When Mo substituting for Si at the coincidence interface of tetragonal MoSi2(110) with Ta-terminated WC-type TaN(0001) (one antisite atom per 0.71 nm², matched at 4:9 surface cells, rotated by 0.1°, TaN strained by 2.8% and 2.5%) is calculated with DFT-PBEsol (remark: the same calculation in r2SCAN missed its lab check; an idealized interface, with no sites tried inside the TaN; the conductor would break within itself first), the Rice–Wang ΔW per antisite atom segregated to the TaN fracture surface (negative if embrittling) is 1.57 eV.
When silicon substituting for cobalt at the coincidence interface of B20-structure CoSi(001) with titanium (0001) (one antisite defect in every 1.15 nm², 6:15 surface cells coincident, 0° twist, Ti lattice strained by 3.4% and -0.5%) is calculated with DFT-r2SCAN (remark: this method missed its lab check; an idealized interface, with no sites tried inside the Ti; the partner has distorted; r2SCAN probably overstates its magnetism; a lower, rearranged form isn't counted; may not be fully relaxed; the host has moments that may be an artifact; the interface was relaxed in a higher electronic state; the conductor would break within itself first), the ΔW_sep (Rice–Wang) per antisite atom, antisite left on the Ti fracture surface, <0 embrittling is -1.02 eV and the change in the work of separation per area (antisite atom on the Ti fracture surface) is -0.14 J/m².